DFT results

Task: estimate the PBEsol on HSE06 geometries result for a titanium-on-zirconium substitution adjacent to a vacancy on the oxygen sublattice in monoclinic zirconium dioxide (charge 0, spin 1, on the O site with 3 Zr at a mean 2.09 Å, about C1 symmetry, nucleus: Ti with 6 O at 2.04 to 2.28 Å, part of the defect and with the most spin) (remark: transition-metal guests' couplings missed their lab check; much of the isotropic part may be the PAW potential's error; the orbital term is left out, and may be large).
Answer: isotropic ⁴⁷Ti hyperfine coupling a 7.38 MHz